When Ti_Ag⁰ in Sc2AgTiN4 (P-6m2) (32-atom host supercell, chemical potentials taken from the elemental phases) is calculated with GGA-PBEsol, the E_f is -7.08 eV.

When V_Cl⁰ in Sr3AsCl3 (Pm-3m) (28-atom host supercell, chemical potentials taken from the elemental phases) is calculated with PET-OMat-S (machine-learned potential), the E_f is 4.54 eV.

When V_S⁰ (next to 4 Cd and 2 Pb) in PbCd4S5 (C2/m) (30-atom host supercell, chemical potentials taken from the elemental phases) is calculated with DFT-LDA (remark: doubtful: it includes the strain energy of another functional's geometry), the E_f is 2.91 eV.

We ran r²SCAN on C_i⁰ in Ba3Ca (P6_3/mmc) (24-atom supercell, Ca-rich conditions) and found that its E_f is 0.98 eV.

When V_Te⁰ (next to 6 Bi) in Bi4S3Te3 (P1) (30-atom host supercell, chemical potentials taken from the elemental phases) is calculated with DFT-LDA (remark: doubtful: it includes the strain energy of another functional's geometry), the E_f is 1.54 eV.

When V_Si⁰ in wurtzite SiGe (36-atom supercell, Ge-rich conditions) is calculated with PET-MAD-S 1.6 (machine-learned potential), the E_f is 3.06 eV.

We ran GGA-PBEsol on V_Ge⁰ (4-fold site) in spinel Ge3N4 (28-atom supercell, Ge-rich conditions) and found that its E_f is 8.23 eV.

When V_Ta⁰ (site 2 of 2) in Ta2Nb4C3 (Cm) (27-atom host supercell, chemical potentials taken from the elemental phases) is calculated with r²SCAN (remark: doubtful: it includes the strain energy of another functional's geometry), the E_f is 4.90 eV.

When V_Te⁰ (next to 3 Sb) in ScGe2SbTe5 (P3m1) (36-atom host supercell, chemical potentials taken from the elemental phases) is calculated with PET-MAD-S 1.6 (machine-learned potential) (remark: doubtful: it includes the strain energy of another functional's geometry), the E_f is 1.31 eV.

When a neutral Ti vacancy in Ba2ZrTiO6 (Fm-3m) (40-atom cell, from the pure elements) is calculated with DFT-LDA, the E_f is 16.53 eV.

When Sb_P⁰ in In4PAs2Sb (Pmm2) (32-atom host supercell, chemical potentials taken from the elemental phases) is calculated with GGA-PBEsol, the E_f is 0.40 eV.

We ran PET-MAD-S 1.6 (machine-learned potential) on a neutral Ga vacancy (site 1 of 3) in Ga5BAs6 (Pmm2) (24-atom cell, from the pure elements) and found that its E_f is 3.38 eV.

When N_i⁰ in TiN (I4/mmm) (-1% biaxial (001) strain, 32-atom supercell, N-rich conditions) is calculated with WC (remark: doubtful: it includes the strain energy of another functional's geometry), the E_f is 4.81 eV.

When Li_i⁰ in Sn2GeSiO8 (C2) (24-atom host supercell, chemical potentials taken from the elemental phases) is calculated with PBE+D3, the E_f is -2.39 eV.

When Cu_i⁰ in Li3VO4 (Pmn2_1) (32-atom host supercell, chemical potentials taken from the elemental phases) is calculated with GGA-PBEsol, the E_f is 3.19 eV.

When a neutral Mg vacancy (site 2 of 2) in Mg2SnGeO6 (R3) (40-atom cell, from the pure elements) is calculated with GGA-PBE, the E_f is 8.63 eV.

When V_Ge⁰ (site 5 of 8) in Ge8S2Se3Te3 (Pm) (32-atom host supercell, chemical potentials taken from the elemental phases) is calculated with DFT-LDA (remark: doubtful: it includes the strain energy of another functional's geometry), the E_f is 1.13 eV.

We ran GGA-PBE on a neutral Ge-on-Si antisite (site 2 of 3) in Ge5Si3 (P3m1) (32-atom cell, Si-rich) and found that its E_f is -0.12 eV.

We ran GGA-PBEsol on O_i⁰ in TiSiC2 (R3m) (28-atom host supercell, chemical potentials taken from the elemental phases) and found that its E_f is -1.37 eV.

When V_Si⁰ (6-fold site) in TiReSi (P-62m) (27-atom host supercell, chemical potentials taken from the elemental phases) is calculated with r2SCAN+D3(BJ)-ATM, the E_f is 4.80 eV.

We ran r²SCAN on Si_Ge⁰ in Ge2SiN4 (I-42d) (28-atom host supercell, chemical potentials taken from the elemental phases) and found that its E_f is -2.46 eV.

We ran rev-vdW-DF2 on Ga_i⁰ in Ga4Al2P5N (C2) (36-atom host supercell, chemical potentials taken from the elemental phases) (remark: doubtful: it includes the strain energy of another functional's geometry) and found that its E_f is 3.09 eV.

When Si_C⁰ (next to 3 Nb and 1 Si) in NbSiC2 (R3m) (28-atom host supercell, chemical potentials taken from the elemental phases) is calculated with r²SCAN, the E_f is 2.54 eV.

When a neutral Mn vacancy in TiMn2B6 (R-3m) (36-atom cell, from the pure elements) is calculated with MACE-MPA-0 (machine-learned potential), the E_f is 1.96 eV.